DFT results

| Formula | Symmetry | System | Functional | Remark | Result |
|---|---|---|---|---|---|
| tantalum disulfide | - | As_S in a sheet, 1 in 24 | r2SCAN+SOC | doubtful: it includes the strain energy of another functional's geometry | substitution energy 1.67 eV |
| Zn2CuBa(11-20) slab | R3m, #160 | 4.3 Å film | DFT-r2SCAN | - | work function 2.74 eV |
| ordered Sr0.5Ca0.5Al2O4 | Imm2, #44 | - | DFT-r2SCAN | - | lattice constant a 7.990 Å; lattice constant b 8.927 Å; lattice constant c 4.985 Å |
| Sc4As3Se | Cmmm, #65 | Te_Se, 1 in 4 | DFT-HSE06 | - | density of states within about 0.4 eV of the Fermi level 0.216 states/eV per atom |
| LiCl2 | P-1 | (100) surface, 7.0 Å film | DFT-r2SCAN | - | surface energy 0.10 J/m2 |
| CrZnLa2O6 | R-3, #148 | neutral V_Cr, 40-atom cell | r2SCAN+rVV10 | - | net spin moment of the cell 2 μB; largest spin moment on one atom 0.830 μB |
| A15 Nb3Te | - | Re_Nb, 1 in 24 | r2SCAN+D3(BJ)-ATM | - | substitution energy 1.37 eV |
| AlTi2N(10-10) slab | P6_3/mmc, #194 | 7.7 Å film | MACE-MPA-0 (machine-learned potential) | - | surface energy 2.46 J/m2 |
| Pd5PtP | P4/mmm, #123 | - | DFT-r2SCAN | - | density of states within about 0.4 eV of the Fermi level 0.656 states/eV per atom |
| ordered FeCoPd2As1.5P0.5 | Fmm2, #42 | - | DFT-r2SCAN | - | volume 13.5 Å³/atom |
| hexagonal close-packed aluminum | - | Au_Al, 1 in 36 | DFT-HSE06 | doubtful: it includes the strain energy of another functional's geometry | substitution energy -0.32 eV |
| La2AsBi | R-3m | - | DFT-PBEsol | - | bulk modulus 61 GPa |
| Cr | Im-3m | - | DFT-r2SCAN | - | density of states within about 0.2 eV of the Fermi level 0.604 states/eV per atom; mean Fermi velocity 5.616 10⁵ m/s |
| molybdenum ditelluride | P-6m2, #187 | two-dimensional crystal, 4 layers | DFT-HSE06 | doubtful | mean electron mass 0.51 m_e |
| In4PdSr | Cmcm, #63 | - | SOGGA11 | - | density of states within about 0.4 eV of the Fermi level 0.413 states/eV per atom |
| NbTi3C2N2 | Cmmm, #65 | neutral V_Ti (next to 2 C and 4 N), 32-atom cell | DFT-r2SCAN | - | mean outward shift of the defect site's first shell of neighbours 0.091 Å; largest shift of a host atom 0.140 Å |
| PbHf3 | P6_3/mmc, #194 | - | DFT-PBEsol | - | density of states within about 0.4 eV of the Fermi level 0.879 states/eV per atom |
| CaIrGaSn | Cmc21 | As substituting for Sn, 1 in 8 | DFT-r2SCAN | - | lattice constant a 4.257 Å; lattice constant b 10.62 Å; lattice constant c 7.228 Å; mean distance from the doped site to its 12 nearest neighbours 3.032 Å; change in volume per atom -1.027 % |
| SrY2O4 | Fd-3m | - | LAK | - | hole mass (harmonic mean over directions) 1.597 m_e |
| cadmium oxide | Fm-3m, #225 | Ga_Cd, 1 in 16 | optB86b-vdW | - | density of states within about 0.4 eV of the Fermi level 0.039 states/eV per atom |
| Ga4NP3(11-20) slab | P3m1, #156 | 9.2 Å film | vdW-DF2 | - | electron affinity 4.67 eV |
| SnSrK2Cl6 | R3, #146 | Ba_K (site 2 of 2), 1 in 6 | DFT-PBEsol | - | lattice constant a 7.718 Å; lattice constant c 18.64 Å; mean distance from the doped site to its 6 nearest neighbours 3.046 Å; change in volume per atom 1.329 % |
| Hg2OS | I-42d, #122 | - | TPSS | doubtful: it includes the strain energy of another functional's geometry | energy of formation -0.11 eV/atom |
| SrCaGe | P31m | La substituting for Sr, 1 in 9 | r2SCAN+rVV10 | - | computed gap between filled and empty levels 0.000 eV |